DFT results

compound; system; theory; remark; H − H(separated reactants) at 298 K [kJ mol⁻¹]
reactant complex of the gas-phase protolysis MoH2(EtCp)2 + HI → MoH2(EtCp)I + EtCpH; "singlet; EtCpH: 1-ethylcyclopentadiene"; PBE0-D3(BJ)//ωB97X-D3(BJ); not checked against measurements; -41.8
pre-reaction complex of the gas-phase ligand exchange RhH2Cl + AlH3 → RhH3 + AlH2Cl; total electron spin 0; ωB97M-V//ωB97X-D3(BJ); not checked against measurements; -210.8
product adduct in the gas-phase ligand-exchange reaction of MoF5 with AlH(CH3)2 to give MoHF4 and Al(CH3)2F; S = 1/2; ωB97M-V//ωB97X-D3(BJ) (ωB97X-V for some structures); not checked against measurements; -236.8
reactant complex for abstraction by O from Sb(N(CH3)2)3 in the gas phase, yielding Sb(CH3NCH2)(N(CH3)2)2 and OH; 2S+1 = 3; r²SCAN-D4//ωB97X-D3(BJ); not checked against measurements; -211.2
product complex of the gas-phase abstraction SiH(N(CH3)2)3 + F → SiH(N(CH2)(CH3))(N(CH3)2)2 + HF; S = 1/2; PW6B95-D3(BJ)//ωB97X-D3(BJ); not checked against measurements; -223.1
pre-reaction complex of the gas-phase protolysis MoCl4 + PH3 → Mo(PH2)Cl3 + HCl; 2S+1 = 3; r²SCAN-D4//ωB97X-D3(BJ); not checked against measurements; -63.2
product complex of the gas-phase abstraction Ru(MeCp)2 + O → Ru(cyclo[C(CH2)CHCHCHCH])(MeCp) + OH; 2S+1 = 3; ωB97M-V//ωB97X-D3(BJ); not checked against measurements; -109.7
the reactant complex of the gas-phase abstraction Cu(hfac)(vtms) + H → Cu(Si(CH2)(CH3)2(CHCH2))(hfac) + H2; "doublet; hfac: hexafluoroacetylacetonate, vtms: vinyltrimethylsilane, SiC5H12"; ωB97M-V//ωB97X-D3(BJ); not checked against measurements; -54.3
pre-reaction complex of the gas-phase protolysis Ta(CH3O)2(OH)3 + H2O → Ta(CH3O)(OH)4 + CH3OH; total electron spin 0; r²SCAN-D4//ωB97X-D3(BJ); not checked against measurements; -43.6
pre-reaction complex of the gas-phase protolysis Ti(CH3O)F3 + CH3OH → Ti(CH3O)2F2 + HF; total electron spin 0; r²SCAN-D4//ωB97X-D3(BJ); not checked against measurements; -54.3
the reactant complex of the gas-phase ligand exchange WH(CH3)5 + BH3 → WH2(CH3)4 + BH2CH3; singlet; r²SCAN-D4//ωB97X-D3(BJ); not checked against measurements; -119.4
intermediate of the gas-phase ligand exchange Sc(Me-amd)Cp2 + SiH2Cl2 → ScCp2Cl + SiH2ClN(C(CH3)(NCH3))(CH3); "singlet, with both the old and the new bonds; Me-amd: N,N'-dimethylacetamidinate"; ωB97M-V//ωB97X-D3(BJ); not checked against measurements; -7.4
prereaction complex for gas-phase formation of RuH(C6H6)Br from Ru(C6H6) and HBr by oxidative addition (OA); 2S+1 = 3; PW6B95-D3(BJ)//ωB97X-D3(BJ) (ωB97X-V for some structures); not checked against measurements; -52.7
intermediate of the gas-phase reaction CoCp(CO)2 + SiF(OSiH3)3 → CoF(CO)2 + Si(OSiH3)3(cyclo[CHCHCHCHCH]); "singlet, with both the old and the new bonds; second reactant: a molecular model of a fluoride; surface modeled: silica"; PBE0-D3(BJ)//ωB97X-D3(BJ); not checked against measurements; 199.3
reactant complex of the gas-phase oxidative addition Rh(MeCp) + CH3OH → RhH(CH3O)(MeCp); 2S+1 = 3; PBE0-D3(BJ)//ωB97X-D3(BJ); not checked against measurements; -62.0
product adduct in the gas-phase ligand-exchange reaction of RhCl(PF3)2 with SiH2I2 to give RhI(PF3)2 and SiH2ClI; total electron spin 0; ωB97M-V//ωB97X-D3(BJ); not checked against measurements; -148.8
reactant complex of the gas-phase abstraction MoHCp(CO)3 + CH3 → MoCp(CO)3 + CH4; S = 1/2; PBE0-D3(BJ)//ωB97X-D3(BJ); not checked against measurements; -4.1
product complex of the gas-phase protolysis Ir(acac)(CO)2 + (CH3)3CNH2 → Ir((CH3)3CNH)(CO)2 + Hacac; "singlet; Hacac: acetylacetone (enol), acac: acetylacetonate"; PBE0-D3(BJ)//ωB97X-D3(BJ); not checked against measurements; 77.6
pre-reaction complex of the gas-phase protolysis WOF4 + CH3SH → WO(CH3S)F3 + HF; total electron spin 0; PBE0-D3(BJ)//ωB97X-D3(BJ); not checked against measurements; -63.1
reactant complex of the gas-phase ligand exchange TaCp(CO)4 + AlCl3 → TaCl(CO)4 + AlCpCl2; total electron spin 0; PW6B95-D3(BJ)//ωB97X-D3(BJ); not checked against measurements; -76.9
product complex of the gas-phase abstraction Cu(dmap)2 + OH → Cu(CH3N(CH2)CH2CH(CH3)O)(dmap) + H2O; "singlet; dmap: 1-dimethylamino-2-propoxide"; ωB97M-V//ωB97X-D3(BJ); not checked against measurements; -202.2
reactant complex of the gas-phase ligand exchange WO2Cl2 + Al(N(CH3)2)3 → WO2(N(CH3)2)Cl + Al(N(CH3)2)2Cl; total electron spin 0; ωB97M-V//ωB97X-D3(BJ); not checked against measurements; -162.5
intermediate in the formation of RhCl2F4 and HF from RhClF5 and HCl by vapor-phase protonolysis; quartet, whose only reacting bonds are the old Rh-F and the new H-F, off the path; PW6B95-D3(BJ)//ωB97X-D3(BJ); not checked against measurements; -101.1
product complex for the gas-phase abstraction reaction Al(CH3)2Cl + O → Al(CH2)(CH3)Cl + OH; 2S+1 = 3; PBE0-D3(BJ)//ωB97X-D3(BJ); not checked against measurements; -228.2